AsBiGa₂ [#160] by MACE-MPA-0 (machine-learned potential) → atomic volume 28.5 A^3/atom